Calculated properties

At the rev-vdW-DF2 level, the surface reaction TiBr3(ads) → TiBr2(ads) + Br(ads) on C49-TiSi2(021) with Si termination (lattice parameters a < c < b) shows a Ti-Br bond length in the transition state (breaking bond) of 3.22 Å, a magnitude of the imaginary frequency at the transition state in the rigid-slab approximation of 33 1/cm, a net adsorbate charge at the transition state from Bader analysis of -0.26 e and a zero-point energy correction to the forward activation energy of -0.02 eV.
According to rev-vdW-DF2, the reaction TiBr2* + H* → TiBr* + HBr* on Si-terminated TiSi(210) (axes b < c < a) (remark: the saddle is mainly another motion than the bond's breaking) has a Ti-Br bond length in the transition state (breaking bond) of 4.88 Å, a Br-H bond length in the transition state (forming bond) of 1.46 Å, a magnitude of the imaginary frequency at the transition state in the rigid-slab approximation of 298 1/cm, a net adsorbate charge at the transition state from Bader analysis of 0.31 e and a zero-point energy correction to the forward activation energy of -0.04 eV.